1. a-InGaZnO4 (low density, 5.24 g/cc), O atom (bonded to 1 In and 3 Zn; to 2 In and 2 Zn without the defect; 3.70 Å from the defect) at interstitial H (charge +1; as a hydroxyl; nearest metals Ga at 2.4 Å, Ga at 2.6 Å, In at 2.8 Å, In at 3.1 Å and Zn at 3.3 Å): HSE06 on r²SCAN geometries (remark: such values missed their lab check; a learned potential made the glass; includes a lasting rearrangement of the glass) C_Q (e²qQ/h) of ¹⁷O -3.03 MHz
2. amorphous In-Ga-Zn oxide (In:Ga:Zn = 2:3:1), O atom (bonded to 2 Ga and 1 Zn; 3.95 Å from the defect) at an O vacancy (charge +2; the missing O was bonded to 1 In, 1 Ga and 1 Zn; nearest metals Zn at 1.7 Å, Ga at 1.9 Å, In at 2.3 Å, Ga at 3.5 Å and Ga at 3.8 Å): HSE06 on r²SCAN geometries (remark: such values missed their lab check; a learned potential made the glass) C_Q (e²qQ/h) of ¹⁷O 4.41 MHz
3. Ga-Zn-O in the amorphous phase (Ga:Zn at. ratio 5:1), O atom (bonded to 3 Ga; 3.84 Å from the defect) at interstitial H (charge +1; as a hydroxyl; nearest metals Ga at 2.3 Å, Zn at 2.3 Å, Ga at 2.7 Å, Ga at 3.0 Å and Ga at 3.6 Å): LAK on r²SCAN geometries (remark: such values missed their lab check; a learned potential made the glass) C_Q (e²qQ/h) of ¹⁷O 4.19 MHz
4. Ga-Zn-O in the amorphous phase (Ga:Zn at. ratio 2:1), O atom (bonded to 1 Ga and 2 Zn; 3.86 Å from the defect) at an O vacancy with one H 2.0 Å away (charge -1; as H on metal; the missing O was bonded to 2 Ga and 2 Zn; the metals nearest to the vacant site are Ga at 1.5 Å, Zn at 1.6 Å, Ga at 2.0 Å, Zn at 2.7 Å and Zn at 2.8 Å): HSE06 on r²SCAN geometries (remark: such values missed their lab check; a learned potential made the glass; metals trap two of the electrons) C_Q (e²qQ/h) of ¹⁷O 5.33 MHz
5. In-Ga-O in the amorphous phase (In:Ga at. ratio 2:1), O atom (bonded to 3 In and 1 Ga; 2.56 Å from the defect) at an O vacancy holding one H (charge +1; as H on metal; the missing O was bonded to 4 In; nearest metals In at 2.2 Å, In at 2.2 Å, In at 2.5 Å, In at 2.6 Å and Ga at 3.6 Å): r2SCAN (remark: such values missed their lab check; a learned potential made the glass; the sign means little, as η is near 1) C_Q (e²qQ/h) of ¹⁷O -1.87 MHz, η_Q 0.97
6. amorphous In-Ga oxide (In:Ga = 1:2), O atom (bonded to 2 In and 1 Ga at 1.86 to 2.35 Å), defect-free, quenched sample 4: r2SCAN (remark: such values missed their lab check; a learned potential made the glass) C_Q (e²qQ/h) of ¹⁷O 4.20 MHz, η_Q 0.49
7. In-Ga-O in the amorphous phase (In:Ga at. ratio 1:5), O atom (bonded to 1 In and 2 Ga at 1.81 to 2.57 Å), quenched sample no. 3, free of defects: r2SCAN (remark: such values missed their lab check; a learned potential made the glass; the sign means little, as η is near 1) C_Q (e²qQ/h) of ¹⁷O 4.78 MHz, η_Q 0.96